Simulation summary

Calculations on an extra Au atom in organosilicate glass (SiCOH) with one methyl group to each Si (charge 0, mean over cells' lowest sites) with r2SCAN (remark: not checked against measurements; the glass is a bond-switching model) yield a formation energy in the Au-rich limit (bulk Au reference) of 2.81 eV and a solution energy (atomic Au reference) of -0.62 eV.
Calculations on Sc on Ir's site in IrO2 [P42/mnm] with RPBE on r2SCAN geometries (remark: not checked against measurements) yield a dissolution energy of Sc with elemental bulk Sc and Ir as reference states of -6.65 eV.
With r2SCAN, we obtain for Li on Ni's site in Ni2Si [Pnma] (the lowest of the inequivalent sites, rich limits set by the pure elements or spontaneous vacancies, ignoring other compounds) (remark: not checked against measurements) a defect formation energy of dissolved Li, Ni-rich chemical potentials, bulk Li reference of 0.36 eV and a defect formation energy of dissolved Li, Si-rich chemical potentials, bulk Li reference of -0.43 eV.
Calculations on N trapped at a vacancy of C in NbC [Fm-3m] (N next to 6 Nb, including the vacancy's formation, N taken from N2 gas, removed C referred to the pure element) with RPBE on rescaled r2SCAN geometries (remark: not checked against measurements; the defect's cell may have distorted, which slightly raises its energy) yield an energy of solution ΔE_sol (ZPE not included) of -0.42 eV and a solution energy with zero-point vibrational energy (ZPVE) evaluated at the r2SCAN level of -0.42 eV.
With PBEsol on rescaled r2SCAN geometries, we obtain for P at a vacancy trap on the N sublattice of TiN [Fm-3m, no. 225] (P coordinated by 6 Ti, vacancy formation energy included, P from PH3 releasing H2, removed N referenced to elemental N) (remark: not checked against measurements) an energy of solution ΔE_sol (ZPE not included) of 4.36 eV and a solution energy with zero-point vibrational energy (ZPVE) evaluated at the r2SCAN level of 4.22 eV.
Calculations on a chromium dopant on an aluminum site (Cr_Al) in Ni2Al3 [P-3m1, no. 164] (most favorable crystallographically distinct site) with PBEsol on r2SCAN geometries (remark: not checked against measurements) yield a dissolution energy of Cr with elemental bulk Cr and Al as reference states of 2.23 eV.
With r2SCAN, we obtain for a beryllium dopant on an aluminum site (Be_Al) in TiAl3 [I4/mmm, no. 139] (most favorable crystallographically distinct site, rich conditions limited only by the pure elements or spontaneous vacancies, no other intermetallics or compounds included) (remark: not checked against measurements) a defect formation energy of dissolved Be, Ti-rich chemical potentials, bulk Be reference of 0.42 eV and a defect formation energy of dissolved Be, Al-rich chemical potentials, bulk Be reference of 1.00 eV.
With PBEsol on rescaled r2SCAN geometries, we obtain for interstitial F in Ta4N3 [I4/mmm] (most stable site, F taken from HF with release of H2) (remark: not checked against measurements) an energy of solution ΔE_sol (ZPE not included) of 2.84 eV and a solution energy with zero-point vibrational energy (ZPVE) evaluated at the r2SCAN level of 2.78 eV.
Calculations on In on Nb's site in Nb2N [P-31m] with optB86b-vdW on r2SCAN geometries (remark: not checked against measurements) yield a dissolution energy of In with elemental bulk In and Nb as reference states of 3.01 eV.
With RPBE on r2SCAN geometries, we obtain for Cu on Al's site in IrAl [Pm-3m] (remark: not checked against measurements; may not be converged with the cell's size) a dissolution energy of Cu with elemental bulk Cu and Al as reference states of 1.14 eV.
Calculations on a calcium dopant on a molybdenum site (Ca_Mo) in Mo3Si [Pm-3n, no. 223] with PBEsol on r2SCAN geometries (remark: not checked against measurements) yield a dissolution energy of Ca with elemental bulk Ca and Mo as reference states of 2.70 eV.
With PBEsol on r2SCAN geometries, we obtain for a calcium dopant on a silicon site (Ca_Si) in CoSi2 [Fm-3m, no. 225] (remark: not checked against measurements) a dissolution energy of Ca with elemental bulk Ca and Si as reference states of 3.02 eV.
Calculations on Ti interstitial in a-HfO2 (charge state +4, EF at midgap, averaged over the lowest-energy site of each cell) with DD-PBE0 on r2SCAN geometries (remark: not checked against measurements; a learned potential made the glass) yield a solution energy (atomic Ti reference) of -8.15 eV.
With PBEsol on r2SCAN geometries, we obtain for V on Ru's site in Ru2Al3 [I4/mmm] (rich limits set by the pure elements or spontaneous vacancies, ignoring other compounds) (remark: not checked against measurements) a defect formation energy of dissolved V, Ru-rich chemical potentials, bulk V reference of 1.45 eV and a defect formation energy of dissolved V, Al-rich chemical potentials, bulk V reference of -0.22 eV.